First-principles data

We ran PBEsol on the (010) surface of Sr2Cu2HfSe5 [C2/m, #12] (6.0 Å thick film) and found that its surface energy γ is 0.7 J/m².
We ran WC on the (001) surface of FeZn2 [I41/amd, #141] (21.8 Å thick film) (remark: doubtful: it includes the strain energy of another functional's geometry) and found that its surface energy γ is 2.4 J/m².
We ran LDA on the (11-20) surface of Nb4AlC2P [P-6m2, #187] (4.8 Å thick film) (remark: doubtful: it includes the strain energy of another functional's geometry) and found that its surface energy γ is 2.9 J/m².
We ran HSEsol+SOC on the (010) surface of tellurium dioxide [Fdd2, #43] (10.6 Å thick film) (remark: doubtful: it includes the strain energy of another functional's geometry) and found that its surface energy γ is 0.5 J/m².
When the (001) surface of Mn2Ge [I4/mmm, #139] (12.3 Å thick film) is calculated with PBEsol, the surface energy γ is 1.1 J/m².
We ran PBEsol on the (0001) surface of Mg3Au2Ag2 [R-3m, #166] (13.4 Å thick film) and found that its surface energy γ is 1.1 J/m².
When the (0001) surface of Ba8Sr6Ir [R-3, #148] (14.1 Å thick film) is calculated with r²SCAN, the surface energy γ is 0.3 J/m².
We ran PET-MAD-S 1.6 (machine-learned potential) on the (100) surface of CdSn2Te3 [I4/mmm] (4.4 Å film) and found that its surface energy γ is 0.1 J/m².
When the (001) surface of ordered Ba0.5Ca0.5 [P4/nmm, #129] (9.0 Å thick film) is calculated with PET-OMat-S (machine-learned potential), the surface energy γ is 0.2 J/m².
We ran BEEF-vdW on the (11-20) surface of CoCu5Sn6 [R-3, #148] (10.6 Å thick film) (remark: doubtful: it includes the strain energy of another functional's geometry) and found that its surface energy γ is 0.9 J/m².
We ran r²SCAN on the (110) surface of Fe3Ni8 [C2/m] (9.5 Å film) and found that its surface energy γ is 2.8 J/m².
When the (100) surface of ScRu2P2 [I4/mmm, #139] (6.0 Å thick film) is calculated with PET-OMat-S (machine-learned potential), the surface energy γ is 1.9 J/m².
We ran HSE06 on the (11-20) surface of Ga3B2P3Sb2 [R3m, #160] (7.5 Å thick film) (remark: doubtful: it includes the strain energy of another functional's geometry) and found that its surface energy γ is 0.4 J/m².
When the (100) surface of Y2ScGe2 [P4/mbm, #127] (14.5 Å thick film) is calculated with SevenNet-0 (machine-learned potential), the surface energy γ is 1.2 J/m².
When the (11-20) surface of Cd3STe2 [P3m1, #156] (11.1 Å thick film) is calculated with HSE06, the surface energy γ is 0.2 J/m².
When the (110) surface of Cs2Pt2NiSe4 [Fmmm] (11.3 Å film) is calculated with PET-OMat-S (machine-learned potential), the surface energy γ is 0.6 J/m².